Calculated properties

r²SCAN run on hexagonal tungsten carbide (P-6m2, hexagonal), WC structure type, triaxial (hydrostatic) tensile loading finished: distance between the W-C neighbours that the load stretches most (at 0% mean linear strain) = 2.199 Å, distance between the W-C neighbours that the load stretches most (at 0.8% mean linear strain) = 2.216 Å, distance between the W-C neighbours that the load stretches most (at 2% mean linear strain) = 2.242 Å, distance between the W-C neighbours that the load stretches most (at 4% mean linear strain) = 2.285 Å, distance between the W-C neighbours that the load stretches most (at 6% mean linear strain) = 2.328 Å, distance between the W-C neighbours that the load stretches most (at 8% mean linear strain) = 2.371 Å